According to DFT-r2SCAN, LuWN3 (P21/m) has a calculated minimum direct band gap of 1.490 eV.